Relaxed structures from a DFT study of the reaction O-InCl2* + Sb(SiMe3)3 → O-InCl(Sb(SiMe3)2)* + SiMe3Cl (ligand swap with a co-reactant; following O-H* + InCl3 → O-InCl2* + HCl; the grafted In is bonded to one O and one OH of the surface) on α-cristobalite SiO2(101) with 4.9 single silanols per nm²

They can include metastable forms and reference structures, such as a clean host or a free molecule. Learned potentials proposed many of the starting structures, and made any amorphous part.

A slab (Cl2H15InO64Si32), relaxed in r2SCAN+rVV10 with the first 40 atoms held:
114
Lattice="12.8567 0 0 -2.0524 12.6918 0 0 0 22.5" pbc="T T F"
H 7.08 2.814 6
H 3.353 5.987 6
H -0.375 9.16 6
H 8.755 12.333 6
H 1.73 0.184 6.474
H 10.859 3.357 6.474
H 7.132 6.53 6.474
H 3.405 9.703 6.474
O 5.86 1.102 7.332
O 2.133 4.275 7.332
O 11.262 7.448 7.332
O 7.535 10.621 7.332
Si 6.589 2.542 7.355
Si 2.862 5.715 7.355
Si -0.866 8.888 7.355
Si 8.264 12.061 7.355
Si 2.254 0.295 7.843
O 9.267 0.518 7.774
Si 11.383 3.467 7.843
O 5.539 3.691 7.774
Si 7.656 6.64 7.843
O 1.812 6.864 7.774
Si 3.929 9.813 7.843
O 10.941 10.037 7.774
O 0 2.816 7.898
O 9.129 5.989 7.898
O 5.402 9.162 7.898
O 1.675 12.335 7.898
Si 5.232 0.017 8.345
O 2.383 1.84 8.29
Si 1.505 3.19 8.345
O 11.512 5.013 8.29
Si 10.634 6.363 8.345
O 7.785 8.186 8.29
Si 6.907 9.536 8.345
O 4.058 11.358 8.29
O 7.806 2.577 8.414
O 4.078 5.75 8.414
O 0.351 8.923 8.414
O 9.481 12.096 8.414
Si 1.645 8.065 8.849
Si 10.779 11.237 8.85
Si 9.107 1.72 8.853
O 10.408 2.675 8.864
Si 5.377 4.896 8.858
O 6.682 5.847 8.863
O 2.955 9.014 8.866
O -0.775 12.193 8.862
O 5.239 0.627 9.849
O 1.529 3.836 9.818
O 10.647 7.006 9.823
O 6.985 10.152 9.83
O 1.405 7.482 10.334
O 10.566 10.656 10.336
O 8.925 1.15 10.358
O 5.185 4.365 10.374
O 0.096 2.141 11.218
O 9.232 5.315 11.243
O 5.51 8.466 11.212
Si 4.571 0.363 11.297
Si 0.864 3.566 11.257
Si 9.995 6.746 11.272
Si 6.319 9.866 11.26
O 1.736 11.645 11.256
O 5.287 11.085 11.546
O -0.169 4.756 11.602
O 8.964 7.936 11.631
O 3.602 1.586 11.695
Si 9.419 1.35 11.889
Si 5.658 4.553 11.915
Si 1.907 7.662 11.86
Si 11.071 10.848 11.863
O 3.383 7.022 12.012
O 10.89 0.747 12.133
O 7.135 3.947 12.13
O -0.331 10.187 12.053
O -1.638 12.414 12.236
O 9.488 2.904 12.304
Si 4.893 7.476 12.338
O 2.052 9.216 12.267
O 5.756 0.319 12.427
Si 12.448 1.102 12.365
O 2.03 3.588 12.371
Si 8.683 4.302 12.39
O 5.747 6.107 12.369
O 11.167 6.765 12.383
O 7.424 9.881 12.433
Si 1.197 10.594 12.389
Si 5.074 12.21 12.667
O 8.369 0.519 12.82
Si 3.346 2.754 12.798
Si -0.39 5.881 12.751
O 0.895 6.861 12.834
Si 8.784 9.056 12.797
O 10.007 10.109 12.821
O 4.627 3.738 12.855
O 5.016 8.35 13.714
O -0.175 1.788 13.822
O 8.875 5.004 13.845
O 1.384 11.249 13.833
H 5.198 10.455 14.093
O 4.813 11.354 14.092
H 0.721 1.727 14.184
O 2.948 2.151 14.245
H 9.777 5.029 14.195
O -0.75 5.163 14.165
H -0.38 4.289 14.333
H 8.466 7.434 14.3
O 8.663 8.375 14.253
H 4.508 8.113 14.501
H 3.599 1.705 14.807
In 2.859 11.273 15.169
Cl 4.994 0.655 16.235
Cl 3.265 9.26 16.28

A slab (Cl2H15InO64Si32), relaxed in r2SCAN+rVV10 with the first 40 atoms held:
114
Lattice="12.8567 0 0 -2.0524 12.6918 0 0 0 22.5" pbc="T T F"
H 7.08 2.814 6
H 3.353 5.987 6
H -0.375 9.16 6
H 8.755 12.333 6
H 1.73 0.184 6.474
H 10.859 3.357 6.474
H 7.132 6.53 6.474
H 3.405 9.703 6.474
O 5.86 1.102 7.332
O 2.133 4.275 7.332
O 11.262 7.448 7.332
O 7.535 10.621 7.332
Si 6.589 2.542 7.355
Si 2.862 5.715 7.355
Si -0.866 8.888 7.355
Si 8.264 12.061 7.355
Si 2.254 0.295 7.843
O 9.267 0.518 7.774
Si 11.383 3.467 7.843
O 5.539 3.691 7.774
Si 7.656 6.64 7.843
O 1.812 6.864 7.774
Si 3.929 9.813 7.843
O 10.941 10.037 7.774
O 0 2.816 7.898
O 9.129 5.989 7.898
O 5.402 9.162 7.898
O 1.675 12.335 7.898
Si 5.232 0.017 8.345
O 2.383 1.84 8.29
Si 1.505 3.19 8.345
O 11.512 5.013 8.29
Si 10.634 6.363 8.345
O 7.785 8.186 8.29
Si 6.907 9.536 8.345
O 4.058 11.358 8.29
O 7.806 2.577 8.414
O 4.078 5.75 8.414
O 0.351 8.923 8.414
O 9.481 12.096 8.414
Si 9.107 1.719 8.853
O 10.407 2.675 8.865
Si 5.378 4.895 8.856
O 6.682 5.848 8.863
Si 1.649 8.065 8.853
O 2.954 9.019 8.862
Si 10.778 11.236 8.852
O -0.776 12.192 8.863
O 5.227 0.633 9.846
O 1.512 3.836 9.818
O 10.648 7.003 9.824
O 6.973 10.183 9.815
O 1.452 7.493 10.35
O 10.562 10.65 10.34
O 8.922 1.145 10.356
O 5.196 4.351 10.368
O 0.074 2.164 11.247
O 9.218 5.326 11.248
O 5.473 8.5 11.163
Si 6.274 9.905 11.227
Si 4.545 0.403 11.295
Si 0.843 3.59 11.261
Si 9.984 6.755 11.268
O 1.684 11.698 11.276
O 5.241 11.116 11.521
O -0.181 4.794 11.596
O 8.951 7.951 11.604
O 3.596 1.648 11.672
Si 9.403 1.345 11.892
Si 5.666 4.564 11.906
Si 1.924 7.712 11.885
Si 11.051 10.846 11.872
O 10.872 0.746 12.149
O 3.406 7.109 12.108
O -0.349 10.199 12.088
O 7.134 3.95 12.153
O -1.67 12.413 12.237
O 9.483 2.902 12.291
O 5.785 6.13 12.302
Si 4.945 7.505 12.339
O 2.043 9.273 12.267
O 5.732 0.36 12.421
Si 12.429 1.108 12.381
O 2.013 3.632 12.37
Si 8.686 4.303 12.395
O 11.146 6.792 12.392
O 7.391 9.931 12.392
Si 1.175 10.639 12.416
Si -0.393 5.921 12.745
Si 5.034 12.226 12.664
O 8.344 0.52 12.819
Si 3.334 2.801 12.79
O 0.887 6.905 12.829
Si 8.725 9.076 12.752
O 9.983 10.085 12.825
O 4.613 3.791 12.854
O -0.188 1.769 13.847
O 5.168 8.306 13.752
O 8.924 4.989 13.852
O 1.361 11.29 13.859
H 5.078 10.433 14.066
O 4.749 11.354 14.07
H 0.714 1.725 14.194
O 2.934 2.186 14.229
H 9.826 4.938 14.196
O -0.753 5.212 14.165
H 6.004 8.134 14.207
O 8.375 8.367 14.172
H -0.3 4.393 14.391
H 8.773 7.51 14.358
H 3.602 1.777 14.803
In 2.818 11.38 15.22
Cl 5.072 0.844 16.112
Cl 3.207 9.514 16.523

A slab (Cl2H15InO64Si32), relaxed in r2SCAN+rVV10 with the first 40 atoms held:
114
Lattice="12.8567 0 0 -2.0524 12.6918 0 0 0 22.5" pbc="T T F"
H 7.08 2.814 6
H 3.353 5.987 6
H -0.375 9.16 6
H 8.755 12.333 6
H 1.73 0.184 6.474
H 10.859 3.357 6.474
H 7.132 6.53 6.474
H 3.405 9.703 6.474
O 5.86 1.102 7.332
O 2.133 4.275 7.332
O 11.262 7.448 7.332
O 7.535 10.621 7.332
Si 6.589 2.542 7.355
Si 2.862 5.715 7.355
Si -0.866 8.888 7.355
Si 8.264 12.061 7.355
Si 2.254 0.295 7.843
O 9.267 0.518 7.774
Si 11.383 3.467 7.843
O 5.539 3.691 7.774
Si 7.656 6.64 7.843
O 1.812 6.864 7.774
Si 3.929 9.813 7.843
O 10.941 10.037 7.774
O 0 2.816 7.898
O 9.129 5.989 7.898
O 5.402 9.162 7.898
O 1.675 12.335 7.898
Si 5.232 0.017 8.345
O 2.383 1.84 8.29
Si 1.505 3.19 8.345
O 11.512 5.013 8.29
Si 10.634 6.363 8.345
O 7.785 8.186 8.29
Si 6.907 9.536 8.345
O 4.058 11.358 8.29
O 7.806 2.577 8.414
O 4.078 5.75 8.414
O 0.351 8.923 8.414
O 9.481 12.096 8.414
Si 9.106 1.719 8.854
O 10.407 2.677 8.862
Si 5.378 4.892 8.851
O 6.678 5.851 8.865
Si 1.654 8.067 8.857
O 2.954 9.022 8.863
Si 10.774 11.237 8.851
O -0.775 12.187 8.865
O 5.257 0.64 9.831
O 1.516 3.826 9.828
O 10.666 7.007 9.82
O 6.917 10.186 9.817
O 10.518 10.663 10.338
O 8.925 1.149 10.352
O 5.187 4.325 10.353
O 1.507 7.507 10.371
O 9.172 5.363 11.222
Si 9.968 6.772 11.248
Si 4.583 0.435 11.281
O 0.068 2.171 11.265
Si 0.848 3.591 11.275
O 5.415 8.584 11.257
Si 6.227 9.999 11.253
O 1.666 11.754 11.265
O 8.949 7.989 11.545
O 3.6 1.686 11.573
O -0.163 4.811 11.603
O 5.229 11.211 11.576
Si 9.377 1.374 11.894
Si 5.652 4.545 11.887
Si 1.908 7.756 11.924
Si 11.016 10.853 11.866
O -0.372 10.212 12.024
O 10.848 0.765 12.154
O 9.504 2.949 12.243
O 7.123 3.956 12.155
O 5.761 6.13 12.226
O 3.387 7.183 12.274
O 2.011 9.326 12.281
O -1.703 12.414 12.255
O 5.72 0.426 12.424
Si 12.4 1.117 12.392
O 2.009 3.625 12.402
Si 8.676 4.323 12.372
O 11.114 6.789 12.389
Si 4.95 7.504 12.358
O 7.391 9.974 12.376
Si 1.136 10.686 12.36
Si 3.341 2.77 12.747
Si -0.412 5.936 12.745
Si 8.7 9.089 12.708
O 8.308 0.625 12.834
O 4.591 3.798 12.848
O 0.845 6.952 12.835
O 9.982 10.062 12.838
Si 5.009 12.275 12.803
O 8.91 5.02 13.827
O 1.272 11.41 13.805
O -0.212 1.777 13.86
O 5.372 8.15 13.853
H 6.336 8.064 14.046
O 3.011 2.017 14.149
O 8.259 8.31 14.077
H 0.69 1.722 14.202
H 9.807 4.956 14.184
O -0.764 5.225 14.166
O 4.837 11.527 14.19
H 3.412 1.152 14.296
H 8.709 7.49 14.312
H -0.334 4.39 14.375
H 1.514 10.837 14.55
In 4.718 9.826 15.209
Cl 2.518 9.168 15.686
Cl 6.349 9.487 16.808

A slab (Cl2H15InO64Si32), relaxed in r2SCAN+rVV10 with the first 40 atoms held:
114
Lattice="12.8567 0 0 -2.0524 12.6918 0 0 0 22.5" pbc="T T F"
H 7.08 2.814 6
H 3.353 5.987 6
H -0.375 9.16 6
H 8.755 12.333 6
H 1.73 0.184 6.474
H 10.859 3.357 6.474
H 7.132 6.53 6.474
H 3.405 9.703 6.474
O 5.86 1.102 7.332
O 2.133 4.275 7.332
O 11.262 7.448 7.332
O 7.535 10.621 7.332
Si 6.589 2.542 7.355
Si 2.862 5.715 7.355
Si -0.866 8.888 7.355
Si 8.264 12.061 7.355
Si 2.254 0.294 7.843
O 9.266 0.518 7.774
Si 11.383 3.467 7.843
O 5.539 3.691 7.774
Si 7.656 6.64 7.843
O 1.812 6.864 7.774
Si 3.929 9.813 7.843
O 10.942 10.037 7.774
O 0 2.816 7.898
O 9.129 5.989 7.898
O 5.402 9.162 7.898
O 1.675 12.335 7.898
Si 5.232 0.017 8.345
O 2.383 1.84 8.29
Si 1.505 3.19 8.345
O 11.512 5.013 8.29
Si 10.634 6.363 8.345
O 7.785 8.186 8.29
Si 6.907 9.536 8.345
O 4.058 11.358 8.29
O 7.806 2.577 8.414
O 4.078 5.75 8.414
O 0.351 8.923 8.414
O 9.48 12.096 8.414
Si 1.645 8.065 8.849
Si 10.779 11.237 8.85
Si 9.108 1.72 8.853
O 10.408 2.675 8.865
Si 5.377 4.895 8.858
O 6.682 5.847 8.864
O 2.955 9.014 8.866
O -0.775 12.193 8.863
O 5.242 0.628 9.849
O 1.529 3.838 9.817
O 10.646 7.007 9.822
O 6.984 10.152 9.83
O 1.407 7.483 10.335
O 10.565 10.656 10.336
O 8.928 1.149 10.358
O 5.184 4.364 10.374
O 0.096 2.144 11.22
O 9.232 5.319 11.245
O 5.512 8.466 11.215
Si 4.573 0.364 11.297
Si 0.865 3.569 11.257
Si 9.996 6.75 11.273
Si 6.32 9.867 11.262
O 1.738 11.645 11.255
O -0.166 4.76 11.605
O 8.966 7.94 11.632
O 5.29 11.086 11.551
O 3.603 1.586 11.694
Si 9.424 1.352 11.888
Si 5.66 4.55 11.914
Si 1.91 7.663 11.86
Si 11.074 10.85 11.861
O 3.385 7.022 12.013
O -0.328 10.187 12.049
O 10.893 0.747 12.136
O 7.137 3.943 12.126
O -1.634 12.416 12.231
O 9.494 2.906 12.299
Si 4.897 7.473 12.339
O 2.056 9.218 12.266
O 5.757 0.32 12.428
Si 12.452 1.103 12.366
O 2.034 3.591 12.369
Si 8.684 4.302 12.388
O 5.75 6.104 12.365
O 11.169 6.77 12.382
O 7.426 9.883 12.435
Si 1.199 10.595 12.388
Si 5.077 12.214 12.669
O 8.371 0.524 12.819
Si 3.347 2.754 12.797
Si -0.389 5.886 12.752
O 0.898 6.864 12.835
Si 8.789 9.061 12.799
O 10.011 10.113 12.822
O 4.631 3.735 12.855
O 5.023 8.339 13.719
O -0.169 1.783 13.825
O 8.87 4.998 13.846
O 1.383 11.249 13.833
H 5.222 10.479 14.118
O 4.817 11.368 14.1
H 0.729 1.727 14.182
O 2.946 2.151 14.243
H 9.771 5.036 14.195
O -0.753 5.175 14.168
H 8.428 7.457 14.313
O 8.678 8.385 14.258
H -0.369 4.311 14.353
H 4.505 8.11 14.501
H 3.595 1.705 14.808
In 2.857 11.277 15.168
Cl 4.982 0.658 16.238
Cl 3.277 9.268 16.281

A slab (C9Cl2H42InO64SbSi35), relaxed in r2SCAN+rVV10 with the first 40 atoms held:
154
Lattice="12.8567 0 0 -2.0524 12.6918 0 0 0 27.5" pbc="T T F"
H 7.08 2.814 6
H 3.353 5.987 6
H -0.375 9.16 6
H 8.755 12.333 6
H 1.73 0.184 6.474
H 10.859 3.357 6.474
H 7.132 6.53 6.474
H 3.405 9.703 6.474
O 5.86 1.102 7.332
O 2.133 4.275 7.332
O 11.262 7.448 7.332
O 7.535 10.621 7.332
Si 6.589 2.542 7.355
Si 2.862 5.715 7.355
Si -0.866 8.888 7.355
Si 8.264 12.061 7.355
Si 2.254 0.295 7.843
O 9.267 0.518 7.773
Si 11.383 3.467 7.843
O 5.539 3.691 7.773
Si 7.656 6.64 7.843
O 1.812 6.864 7.773
Si 3.929 9.813 7.843
O 10.941 10.037 7.773
O 0 2.816 7.898
O 9.129 5.989 7.898
O 5.402 9.162 7.898
O 1.675 12.335 7.898
Si 5.232 0.017 8.345
O 2.383 1.84 8.29
Si 1.505 3.19 8.345
O 11.512 5.013 8.29
Si 10.634 6.363 8.345
O 7.785 8.186 8.29
Si 6.907 9.536 8.345
O 4.058 11.358 8.29
O 7.806 2.577 8.414
O 4.078 5.75 8.414
O 0.351 8.923 8.414
O 9.481 12.096 8.414
Si 10.78 11.239 8.847
Si 9.105 1.718 8.854
O 10.407 2.675 8.864
Si 5.377 4.892 8.85
O 6.681 5.846 8.864
Si 1.649 8.065 8.851
O 2.955 9.017 8.864
O -0.774 12.194 8.864
O 5.238 0.652 9.831
O 1.549 3.839 9.816
O 10.636 6.99 9.835
O 6.941 10.175 9.826
O 5.179 4.312 10.344
O 1.445 7.487 10.345
O 10.577 10.666 10.341
O 8.927 1.132 10.353
O 0.108 2.119 11.175
Si 0.876 3.545 11.244
O 5.549 8.463 11.229
Si 4.603 0.377 11.29
O 9.24 5.312 11.292
Si 10.012 6.736 11.301
Si 6.31 9.891 11.278
O 1.821 11.628 11.258
O -0.166 4.726 11.591
O 5.269 11.075 11.643
O 3.581 1.568 11.675
O 9.002 7.935 11.687
Si 9.424 1.321 11.884
Si 5.683 4.501 11.87
Si 1.955 7.656 11.871
Si -1.732 10.852 11.852
O -0.271 10.209 12.024
O 10.904 0.717 12.114
O 7.148 3.862 12.074
O 3.435 7.031 12.051
Si 12.453 1.098 12.33
O 9.528 2.88 12.279
O 5.813 6.059 12.269
Si 4.97 7.433 12.341
O 2.075 9.2 12.314
O -1.614 12.417 12.255
O 5.799 0.418 12.386
O 2.021 3.552 12.38
Si 8.679 4.252 12.389
O 11.204 6.74 12.396
O 7.476 9.924 12.396
Si 1.259 10.605 12.404
Si -0.349 5.851 12.742
Si 5.048 12.238 12.742
O 8.397 0.505 12.84
Si 3.361 2.736 12.78
O 4.636 3.727 12.827
O 0.942 6.822 12.822
Si 8.815 9.103 12.8
O 10.089 10.093 12.833
O -0.179 1.828 13.779
O 5.233 8.16 13.77
O 1.408 11.28 13.832
O 8.796 4.883 13.88
H 0.732 1.815 14.105
O 3.007 2.14 14.245
H -0.433 4.173 14.204
O -0.65 5.113 14.166
H 9.684 5.08 14.198
O 4.688 11.527 14.188
O 8.676 8.515 14.305
H 5.155 10.706 14.397
H 7.887 7.992 14.48
H 4.566 8.22 14.467
H 3.722 1.782 14.799
H 0.18 8.374 14.789
H 10.843 11.868 14.84
H -1.411 9.144 14.885
H 11.598 7.409 15.146
C -0.774 8.373 15.321
In 2.517 11.371 15.509
H 9.363 12.535 15.522
C 10.214 11.881 15.731
H 9.836 10.868 15.884
Cl 5.224 0.905 16.141
H 1.625 1.71 16.181
Cl 3.709 9.372 16.213
H 0.058 2.227 16.82
C 0.925 1.586 17.008
Si -0.525 8.605 17.145
Si -1.694 12.512 17.203
H 1.705 7.547 17.354
Sb 0.394 11.005 17.392
H 9.947 9.119 17.642
H 0.401 6.393 17.662
C 0.736 7.419 17.84
H 1.421 1.943 17.913
H 10.35 7.444 18.006
C 10.714 8.474 18.076
H 11.308 0.224 18.701
C 10.176 12.329 18.784
H 0.872 7.548 18.916
H 9.893 11.293 18.974
H 10.821 8.722 19.133
H 3.723 11.132 19.062
H 4.006 0.992 19.305
H 3.077 9.552 19.487
H 12.781 0.007 19.65
C 3.073 10.607 19.765
Si 1.351 11.323 19.752
C 3.444 0.47 20.082
H 2.44 0.897 20.12
H 0.228 9.367 20.802
H 3.509 10.701 20.764
H 3.929 0.669 21.042
C 0.252 10.443 20.986
H -0.774 10.813 20.95
H 0.63 10.599 22.001

A slab (C9Cl2H42InO64SbSi35), relaxed in r2SCAN+rVV10 with the first 40 atoms held:
154
Lattice="12.8567 0 0 -2.0524 12.6918 0 0 0 27.5" pbc="T T F"
H 7.08 2.814 6
H 3.353 5.987 6
H -0.375 9.16 6
H 8.755 12.333 6
H 1.73 0.184 6.474
H 10.859 3.357 6.474
H 7.132 6.53 6.474
H 3.405 9.703 6.474
O 5.86 1.102 7.332
O 2.133 4.275 7.332
O 11.262 7.448 7.332
O 7.535 10.621 7.332
Si 6.589 2.542 7.355
Si 2.862 5.715 7.355
Si -0.866 8.888 7.355
Si 8.264 12.061 7.355
Si 2.254 0.295 7.843
O 9.267 0.518 7.773
Si 11.383 3.467 7.843
O 5.539 3.691 7.773
Si 7.656 6.64 7.843
O 1.812 6.864 7.773
Si 3.929 9.813 7.843
O 10.941 10.037 7.773
O 0 2.816 7.898
O 9.129 5.989 7.898
O 5.402 9.162 7.898
O 1.675 12.335 7.898
Si 5.232 0.017 8.345
O 2.383 1.84 8.29
Si 1.505 3.19 8.345
O 11.512 5.013 8.29
Si 10.634 6.363 8.345
O 7.785 8.186 8.29
Si 6.907 9.536 8.345
O 4.058 11.358 8.29
O 7.806 2.577 8.414
O 4.078 5.75 8.414
O 0.351 8.923 8.414
O 9.481 12.096 8.414
Si 5.375 4.892 8.846
Si 9.106 1.72 8.854
O 10.407 2.676 8.865
O 6.68 5.845 8.865
Si 1.653 8.066 8.85
O 2.954 9.022 8.863
Si 10.78 11.237 8.852
O -0.775 12.193 8.864
O 5.237 0.658 9.827
O 1.521 3.837 9.82
O 10.661 6.989 9.832
O 6.927 10.181 9.823
O 5.152 4.302 10.33
O 1.489 7.48 10.346
O 10.583 10.659 10.348
O 8.928 1.156 10.361
O 0.13 2.131 11.245
Si 4.59 0.405 11.285
Si 0.881 3.568 11.271
O 9.225 5.334 11.283
Si 10.033 6.738 11.292
O 5.539 8.487 11.262
Si 6.297 9.915 11.278
O 1.788 11.668 11.266
O -0.16 4.749 11.631
O 9.019 7.946 11.648
O 5.265 11.102 11.648
O 3.584 1.608 11.663
Si 5.696 4.485 11.84
Si 9.431 1.343 11.892
Si 1.99 7.685 11.872
Si -1.735 10.84 11.866
O 7.16 3.83 11.99
O -0.27 10.206 12.048
O 10.902 0.724 12.112
O 3.463 7.055 12.112
O 5.858 6.049 12.218
O 9.534 2.898 12.316
O 2.111 9.239 12.272
O -1.63 12.402 12.269
O 5.788 0.442 12.379
Si 12.451 1.092 12.372
O 2.054 3.605 12.376
Si 8.671 4.261 12.368
O 11.204 6.732 12.403
Si 5.013 7.417 12.364
O 7.479 9.953 12.38
Si 1.263 10.622 12.406
Si 5.043 12.276 12.737
O 8.395 0.531 12.842
Si 3.373 2.767 12.782
O 4.666 3.738 12.834
Si -0.315 5.892 12.774
O 0.952 6.893 12.823
Si 8.797 9.094 12.769
O 10.083 10.064 12.845
O -0.235 1.765 13.845
O 5.369 8.034 13.828
O 1.434 11.264 13.847
O 8.838 4.854 13.871
H 8.668 5.788 14.026
H 0.672 1.923 14.143
O 3.012 2.163 14.239
O 8.528 8.403 14.224
O 4.677 11.594 14.193
H 11.874 4.453 14.33
O -0.432 5.238 14.254
H 7.585 8.298 14.415
H 4.7 8.303 14.475
H -0.101 8.539 14.505
H 5.242 10.891 14.533
H 3.72 1.788 14.792
H 11.332 7.588 14.941
H 11.26 9.346 14.978
H -1.904 11.806 14.984
C -0.956 8.49 15.182
In 2.555 11.352 15.52
H 9.554 12.563 15.733
C 10.353 11.833 15.895
H 9.896 10.851 16.032
Cl 5.17 0.914 16.147
Cl 3.954 9.458 16.229
H 1.814 1.524 16.305
H 0.577 6.186 16.705
H 1.852 7.403 16.681
Si -0.404 8.398 16.947
H 0.358 2.092 17.126
C 1.203 1.4 17.2
C 0.924 7.111 17.175
Sb 0.547 10.755 17.444
Si -1.49 12.352 17.368
H 10.598 7.114 17.918
H 10.205 8.832 17.914
H 1.809 1.696 18.058
C 11.006 8.113 18.099
H 1.143 6.91 18.225
H 3.981 11.367 18.774
H 11.515 0.051 18.864
C 10.381 12.154 18.947
H 10.095 11.116 19.124
H 5.139 0.141 19.171
H 11.289 8.176 19.152
H 2.81 8.576 19.361
C 3.308 11.819 19.507
Si 1.765 10.794 19.716
H -1.927 12.51 19.82
C 2.202 9.03 20.146
H 1.313 8.413 20.291
H 3.84 11.88 20.461
H 0.404 12.575 20.792
C 0.65 11.536 21.021
H 2.781 9.01 21.075
H -0.284 10.981 21.125
H 1.16 11.522 21.989

A slab (C9Cl2H42InO64SbSi35), relaxed in r2SCAN+rVV10 with the first 40 atoms held:
154
Lattice="12.8567 0 0 -2.0524 12.6918 0 0 0 27.5" pbc="T T F"
H 7.08 2.814 6
H 3.353 5.987 6
H -0.375 9.16 6
H 8.755 12.333 6
H 1.73 0.184 6.474
H 10.859 3.357 6.474
H 7.132 6.53 6.474
H 3.405 9.703 6.474
O 5.86 1.102 7.332
O 2.133 4.275 7.332
O 11.262 7.448 7.332
O 7.535 10.621 7.332
Si 6.589 2.542 7.355
Si 2.862 5.715 7.355
Si -0.866 8.888 7.355
Si 8.264 12.061 7.355
Si 2.254 0.295 7.843
O 9.267 0.518 7.773
Si 11.383 3.467 7.843
O 5.539 3.691 7.773
Si 7.656 6.64 7.843
O 1.812 6.864 7.773
Si 3.929 9.813 7.843
O 10.941 10.037 7.773
O 0 2.816 7.898
O 9.129 5.989 7.898
O 5.402 9.162 7.898
O 1.675 12.335 7.898
Si 5.232 0.017 8.345
O 2.383 1.84 8.29
Si 1.505 3.19 8.345
O 11.512 5.013 8.29
Si 10.634 6.363 8.345
O 7.785 8.186 8.29
Si 6.907 9.536 8.345
O 4.058 11.358 8.29
O 7.806 2.577 8.414
O 4.078 5.75 8.414
O 0.351 8.923 8.414
O 9.481 12.096 8.414
Si 9.105 1.72 8.849
O 10.408 2.674 8.865
Si 5.377 4.894 8.86
O 6.684 5.844 8.864
Si 1.645 8.067 8.854
O 2.958 9.01 8.865
Si 10.781 11.239 8.852
O -0.775 12.197 8.862
O 5.28 0.648 9.824
O 1.534 3.808 9.836
O 10.635 6.996 9.829
O 6.974 10.142 9.834
O 8.901 1.147 10.346
O 5.177 4.371 10.38
O 1.387 7.525 10.352
O 10.591 10.676 10.352
O 0.035 2.163 11.243
O 5.532 8.442 11.241
O 1.761 11.638 11.193
Si 4.593 0.358 11.25
Si 0.862 3.556 11.276
O 9.208 5.314 11.259
Si 9.979 6.743 11.277
Si 6.298 9.869 11.265
O 5.247 11.07 11.532
O 3.578 1.574 11.566
O -0.135 4.778 11.615
O 8.958 7.941 11.64
Si 9.367 1.329 11.884
Si 5.618 4.544 11.932
Si 1.882 7.712 11.883
Si 11.082 10.88 11.884
O 3.352 7.053 12.013
O 10.842 0.729 12.124
O -0.31 10.26 12.112
O 7.102 3.956 12.164
O 9.445 2.886 12.309
O 2.037 9.257 12.318
O -1.666 12.448 12.274
O 5.757 0.365 12.382
Si 12.385 1.115 12.375
O 2.011 3.516 12.417
Si 8.657 4.293 12.397
O 5.687 6.088 12.413
O 11.147 6.754 12.392
Si 4.863 7.48 12.364
O 7.422 9.904 12.427
Si 1.234 10.669 12.405
Si 3.346 2.658 12.745
Si 5.019 12.174 12.689
O 8.33 0.494 12.808
O 4.588 3.692 12.849
Si -0.39 5.897 12.759
Si 8.78 9.081 12.787
O 10.013 10.121 12.826
O 0.868 6.904 12.852
O -0.288 1.803 13.847
O 4.957 8.323 13.759
O 1.485 11.461 13.772
O 8.872 4.982 13.862
H 4.986 10.408 14.026
H 3.176 0.887 14.076
O 3.114 1.855 14.144
O 4.785 11.358 14.091
H 9.792 5.068 14.151
O -0.746 5.158 14.168
H 0.555 1.637 14.286
H -0.411 4.263 14.286
H 8.39 7.487 14.292
O 8.663 8.41 14.256
H 4.216 8.243 14.391
H 6.181 2.053 14.483
H 7.245 11.879 14.716
H 7.864 1.945 15.019
H 7.006 3.484 15.1
C 6.896 2.403 15.231
In 2.241 11.058 15.622
C 7.639 12.075 15.711
H 9.76 0.465 15.846
Cl 2.579 8.667 15.752
H 6.092 9.148 15.849
H 8.658 11.675 15.755
H 3.869 2.23 16.558
H 7.532 8.972 16.836
C 6.528 9.404 16.815
Cl 0.293 11.81 16.834
Si 6.306 2.06 16.957
H 4.576 3.778 17.013
Si 6.672 11.242 17.064
C 4.583 2.706 17.232
Sb 4.231 12.177 17.245
H 5.928 8.934 17.597
H 8.523 2.336 18.05
C 7.514 2.715 18.228
H 7.556 3.807 18.16
H 4.24 2.566 18.257
H 8.564 11.393 18.591
C 7.501 11.635 18.695
H 1.49 10.039 18.756
H 9.482 0.002 18.954
H 3.015 9.179 18.987
H 7.224 2.452 19.247
H 3.342 0.397 19.317
C 2.365 9.951 19.402
H 7.104 11.054 19.526
Si 3.24 11.586 19.576
C 4.116 0.255 20.072
H 4.635 1.202 20.23
H 2.029 9.617 20.388
H 5.227 10.556 20.661
C 4.609 11.437 20.843
H 5.26 12.311 20.876
H 1.577 12.672 21.012
H 4.154 11.32 21.831
